Simulation summary

rev-vdW-DF2 run on O3 adsorbed on O-precovered Ru(0001) with 9.8 O atoms per nm², slab area 1.02 × 10⁻¹⁴ cm² per cell (remark: an adsorbed state may be short-lived; it may split as it lands) finished: net charge of the adsorbed species by Bader analysis = -0.78 e, adsorption-induced work function change = 0.17 eV, maximum harmonic vibrational wavenumber of the adsorbate = 813 cm^-1
r²SCAN+rVV10 run on SiCl4 adsorbed on α-quartz SiO2(0001) with 9.7 geminal silanols per nm², coverage 0.70 per nm², intact finished: net charge of the adsorbed species by Bader partitioning = 0.01 e, E_vac(after adsorption) − E_vac(before adsorption) = -0.04 eV